Computed values

When the reaction CH3OH* → CH3O* + H* on Ru(0001) precovered with 5.9 CH3 per nm² (1.02 nm² cell) is calculated with r2SCAN+rVV10//rev-vdW-DF2 (remark: the same calculation in rev-vdW-DF2 missed its lab check on clean surfaces' barriers; any barrier to entering the layer is left out), the apparent activation barrier, referenced to the gas-phase reactant is 0.06 eV.
We ran r2SCAN+rVV10//rev-vdW-DF2 on the reaction CH3CH2OH* → CH3CH2O* + H* on Mo(110) precovered with 1.8 CH2CHCHCH2 per nm² (1.12 nm² cell) (remark: the same calculation in rev-vdW-DF2 missed its lab check on clean surfaces' barriers; the layer has a lower arrangement that the search missed; any barrier to entering the layer is left out) and found that its apparent activation barrier, referenced to the gas-phase reactant is -0.70 eV.